Calculated properties

With LDA, we obtain for monoclinic Li2Ba2ZrSe3S2 (space group C2/m, #12) (remark: doubtful: it includes the strain energy of another functional's geometry) a ΔH_mix relative to Li2Ba2ZrS5 (C2/m) and Li2Ba2ZrSe5 (C2/m) of 13.78 meV/atom.